Computed values

| formula | system | functional | remark | result |
|---|---|---|---|---|
| otherwise H-terminated Si(110) | band of the bend of SiH bonded to Ge and two Si (2 modes per cell) beside the reacting site before the step SiH3CH3(g) → SiH2CH3* + H* (at two bonded surface atoms (bare Ge and bare Ge)), 1.3 nm² per periodic cell | r2SCAN+rVV10 | - | harmonic wavenumber of the band's lowest mode 609 cm-1; harmonic wavenumber of the band's highest mode 639 cm-1 |
| alpha-cristobalite SiO2 (101) surface carrying 4.9 × 10¹⁴ single silanols/cm² | band of the antisymmetric deformation of CH3 bonded to O (6 modes per cell) at the reacting site after the step Hf-O-H* + Ti(OMe)4 → Hf-O-Ti(OMe)3* + MeOH (earlier: HfCl4 binds at O-H and loses Cl as HCl, then H2O replaces the grafted group's Cl with OH, releasing HCl (three times)), 1.6 nm² per periodic cell | r2SCAN+rVV10 | such values missed their lab check in r2SCAN+rVV10; the product may have lower forms | harmonic wavenumber of the band's lowest mode 1472 cm-1; harmonic wavenumber of the band's highest mode 1493 cm-1 |
| (2×2)-O/Ir(111), 0.25 ML in fcc hollow sites | band of the bend of CH bonded to two C and Ru (mixed with the twist of CH2 bonded to two C; C-C stretch of CH bonded to two C and Ru; the 3rd highest in wavenumber of 6 such; 5 modes per cell) at the reacting site after the step Ru(EtCp)2 → C14H17Ru* + H* (Ru(EtCp)2 dissociates at a C-H bond of an ethyl's CH3), 1.0 nm² per periodic cell | r2SCAN+rVV10 | such values missed their lab check in r2SCAN+rVV10; the product may have lower forms | harmonic wavenumber of the band's lowest mode 1207 cm-1; harmonic wavenumber of the band's highest mode 1271 cm-1 |
| bare aluminum (111) substrate | band of the symmetric C-H stretch of CH3 bonded to N (2 modes per cell) at the reacting site after the step SiMe3* → SiMe2* + Me* (earlier: SiMe3(NMe2) dissociates at its bond to NMe2), 1.1 nm² per periodic cell | r2SCAN+rVV10 | such values missed their lab check in r2SCAN+rVV10; the product may have lower forms | harmonic wavenumber of the band's lowest mode 2969 cm-1; harmonic wavenumber of the band's highest mode 2973 cm-1 |
| bare Au(111) | band of the rock of CH3 bonded to Si (the highest in wavenumber of 3 such; 3 modes per cell) at the reacting site after the step SiMe3(NMe2) → SiMe3* + NMe2*, 1.2 nm² cell | r2SCAN+rVV10 | such values missed their lab check in r2SCAN+rVV10; the real surface's full reconstruction is left out; the product may have lower forms | harmonic wavenumber of the band's lowest mode 823 cm-1; harmonic wavenumber of the band's highest mode 849 cm-1 |
| a-HfO2 (6.7 OH/nm²) | band of the bend of OH bonded to two Hf (mixed with the antisymmetric Hf-O stretch of O bonded to two Hf; the 2nd highest in wavenumber of 4 such; 2 modes per cell) at the reacting site after the step O-H* + HfCl4 → O-HfCl3* + HCl, 1.2 nm² per periodic cell | r2SCAN+rVV10 | such values missed their lab check in r2SCAN+rVV10; one small patch, and a learned potential made the glass; the product may have lower forms | harmonic wavenumber of the band's lowest mode 811 cm-1; harmonic wavenumber of the band's highest mode 825 cm-1; harmonic wavenumber (as seen by a field normal to the surface) 812 cm-1; harmonic wavenumber (as seen by a field parallel to the surface) 822 cm-1 |
| bare h-La2O3(0001) | band of the symmetric C-H stretch of CH3 bonded to Si (3 modes per cell) at the reacting site after the step SiMe3(NMe2) → SiMe3* + NMe2*, 1.2 nm² per periodic cell | r2SCAN+rVV10 | such values missed their lab check in r2SCAN+rVV10; the product may have lower forms | harmonic wavenumber of the band's lowest mode 2977 cm-1; harmonic wavenumber of the band's highest mode 3008 cm-1 |
| bare Rh(111) | band of the C-H stretch of CH bonded to two C and Rh (the higher in wavenumber of 2 such; 4 modes per cell) at the reacting site after the step RuCp2 → Ru(C5H5)* + C5H5*, 1.0 nm² cell | r2SCAN+rVV10 | such values missed their lab check in r2SCAN+rVV10; the product may have lower forms | harmonic wavenumber of the band's lowest mode 3144 cm-1; harmonic wavenumber of the band's highest mode 3169 cm-1 |
| uncovered GaN(10-10) | band of the antisymmetric deformation of CH3 bonded to N (mixed with the umbrella of CH3 bonded to N; the lower in wavenumber of 2 such; 2 modes per cell) at the reacting site after the step SiMe3(NMe2) → SiMe3* + NMe2*, 1.0 nm² per periodic cell | r2SCAN+rVV10 | the product may have lower forms | harmonic wavenumber of the band's lowest mode 1430 cm-1; harmonic wavenumber of the band's highest mode 1434 cm-1 |
| bare ruthenium (0001) substrate | band of the Ru-O stretch of O bonded to C and Ru (2 modes per cell) at the reacting site after the step W(CO)6 → W(CO)5* + CO*, 1.0 nm² per periodic cell | r2SCAN+rVV10 | such values missed their lab check in r2SCAN+rVV10; the product may have lower forms | harmonic wavenumber of the band's lowest mode 307 cm-1; harmonic wavenumber of the band's highest mode 324 cm-1 |
| fully H-covered Ge(111) surface (one terminal H per first-layer Ge) | band of the bend of GeH bonded to three Ge (8 modes per cell) at the reacting site after the step Ge-H* + Hf(NMe2)4 → Ge-Hf(NMe2)3* + HNMe2, 1.2 nm² per periodic cell | r2SCAN+rVV10 | the product may have lower forms | harmonic wavenumber of the band's lowest mode 560 cm-1; harmonic wavenumber of the band's highest mode 599 cm-1 |
| β-Si3N4(0001) with 6.0 NH2 and 6.0 NH per nm² | band of the bend of NH bonded to two Si (the higher in wavenumber of 2 such; 3 modes per cell) at the reacting site before the step N-H* + HfBr4 → N-HfBr3* + HBr, 1.5 nm² cell | r2SCAN+rVV10 | such values missed their lab check in r2SCAN+rVV10 | harmonic wavenumber of the band's lowest mode 1209 cm-1; harmonic wavenumber of the band's highest mode 1230 cm-1; harmonic wavenumber (as seen by a field normal to the surface) 1228 cm-1; harmonic wavenumber (as seen by a field parallel to the surface) 1216 cm-1 |
| amorphous InGaZnO4 with 6.9 OH per nm² | band of the antisymmetric C-H stretch of CH3 bonded to C (4 modes per cell) at the reacting site before the step O-H* + O-SiH2(NEt2)* → (O)2SiH2* + HNEt2 (earlier: SiH2(NEt2)2 binds at O-H and loses NEt2 as HNEt2), 1.2 nm² cell | r2SCAN+rVV10 | such values missed their lab check in r2SCAN+rVV10; one small patch, and a learned potential made the glass | harmonic wavenumber of the band's lowest mode 3089 cm-1; harmonic wavenumber of the band's highest mode 3111 cm-1 |
| hydroxylated α-Al2O3(0001) with a bridging OH density of 15.3 nm⁻² | band of the rock of CH3 bonded to N (the 3rd highest in wavenumber of 3 such; 2 modes per cell) at the reacting site before the step O-H* + O-SiMe2(NMe2)* → (O)2SiMe2* + HNMe2 (earlier: SiMe2(NMe2)2 binds at O-H and loses NMe2 as HNMe2), 1.4 nm² per periodic cell | r2SCAN+rVV10 | such values missed their lab check in r2SCAN+rVV10 | harmonic wavenumber of the band's lowest mode 1084 cm-1; harmonic wavenumber of the band's highest mode 1113 cm-1 |
| bare copper (111) substrate | band of the bend of CH bonded to two C and Cu (the 7th highest in wavenumber of 8 such; 2 modes per cell) at the reacting site after the step RuCp2 → Ru(C5H5)* + C5H5*, 0.9 nm² per periodic cell | r2SCAN+rVV10 | such values missed their lab check in r2SCAN+rVV10; the product may have lower forms | harmonic wavenumber of the band's lowest mode 733 cm-1; harmonic wavenumber of the band's highest mode 742 cm-1 |
| bare molybdenum (110) substrate | band of the rock of CH3 bonded to Mo and Si (the 2nd highest in wavenumber of 3 such; 2 modes per cell) at the reacting site before the step Cl* + SiMe3* → SiMe3Cl (earlier: SiMe3Cl dissociates at its bond to Cl), 1.1 nm² per periodic cell | r2SCAN+rVV10 | such values missed their lab check in r2SCAN+rVV10 | harmonic wavenumber of the band's lowest mode 747 cm-1; harmonic wavenumber of the band's highest mode 767 cm-1 |